Calculated properties

Task: estimate the HSE result for NbLiSe2 in P31m.
Answer: calculated least direct gap 1.38 eV

Q: What does HSE give for ThBaS6 in Pm-3?
A: The calculated least direct gap is 1.85 eV and the density is 5.27 g/cm³.

Q: What does r²SCAN give for InRb2CsF6 in Pc?
A: The calculated least direct gap is 6.43 eV.

Task: estimate the HSE result for Sb2OSe2 in C2/m.
Answer: calculated least direct gap 1.28 eV

Q: What does HSE give for CuLaS2 in P21/c?
A: The calculated least direct gap is 2.19 eV.

Task: estimate the HSE result for scheelite-type ZrSiO4.
Answer: calculated least direct gap 6.08 eV

Q: What does vdW-DF-cx give for LuHBr2 in R3m?
A: The calculated least direct gap is 3.56 eV.

Q: What does r²SCAN give for NaNH2 in P4222?
A: The calculated least direct gap is 2.54 eV.

Q: What does HSE give for cubic perovskite MgRbH3?
A: The calculated least direct gap is 5.46 eV.

Task: estimate the HSE result for Y2NCl3 in P21/m.
Answer: calculated least direct gap 4.22 eV, density 3.67 g/cm³ and energy above competing phases 13 meV/atom

Task: estimate the HSE result for CsN3 in C2/m.
Answer: calculated least direct gap 5.73 eV

Task: estimate the r²SCAN result for CrCuO4 in Cmcm.
Answer: calculated least direct gap 0.88 eV

Q: What does HSE give for AuLiSe in Cmcm?
A: The calculated least direct gap is 2.75 eV.

Task: estimate the HSE result for TlOH in P21.
Answer: calculated least direct gap 3.09 eV

Q: What does HSE give for Cs3ZnCl5 in I4/mcm?
A: The calculated least direct gap is 5.79 eV.

Task: estimate the HSE result for NdRbTe2 in R-3m (remark: 4f levels left out).
Answer: calculated least direct gap 2.67 eV